Q: What does HSE06 hybrid DFT give for Os_{Si} in 4H-silicon carbide [P6₃mc] (4H polytype, charge +2, spin 1, on the quasi-cubic site of Si, about C3v symmetry, nucleus: Os with 4 C at 1.94 Å, part of the defect and with the most spin)?
A: The integrated spin magnetization in the atom's Voronoi volume is 1.196 electrons, the s-projected spin magnetization within the atom's PAW sphere is 0.090 electrons, the PAW-sphere p spin population of the atom is 0.004 electrons, the d contribution to the site's PAW-sphere spin magnetisation is 1.184 electrons and the f component of the site's PAW-sphere spin magnetisation is -0.010 electrons.

Task: estimate the r2SCAN on HSE06 geometries result for Ba on Hf's site next to Ti on Hf's site in monoclinic HfO2 [P21/c] (charge -3, spin 1/2, about C1 symmetry, nucleus: Hf with 7 O at 2.03 to 2.26 Å, 3.34 Å from the atom with the most spin).
Answer: integrated spin magnetization in the atom's Voronoi volume 0.007 electrons